Computed values

Within a collision-limit estimate on ωB97M-V//PBE0-D3(BJ), the gas-phase reaction Ir(Me-amd)(C2H4)2 → Ir(Me-amd)(C2H4) + C2H4 (Me-amd: N,N'-dimethylacetamidinato) (remark: not checked against measurements) is found to have a log10 of the upper limit to the high-pressure-limit rate constant (s⁻¹) at 200 °C of -3.0, a log10 of the upper limit to the high-pressure-limit rate constant (s⁻¹) at 300 °C of 0.8 and a log10 of the upper limit to the high-pressure-limit rate constant (s⁻¹) at 400 °C of 3.4.
Within a collision-limit estimate on PBE0-D3(BJ), the gas-phase reaction Ti(NH2)4 → Ti(NH2)3 + NH2 (remark: not checked against measurements) is found to have a log10 of the upper limit to the high-pressure-limit rate constant (s⁻¹) at 200 °C of -19.5, a log10 of the upper limit to the high-pressure-limit rate constant (s⁻¹) at 300 °C of -13.0 and a log10 of the upper limit to the high-pressure-limit rate constant (s⁻¹) at 400 °C of -8.4.